Compound, Symmetry, System, Theory, Calculated largest E_g near the Fermi energy [eV], Calculated occupied-unoccupied gap [eV]
In3AlP2As2, "Amm2, #38", "Sn incorporated on the In sublattice (site 2 of 2), sublattice concentration 1/12", DFT-HSE06, 1.028, 0.000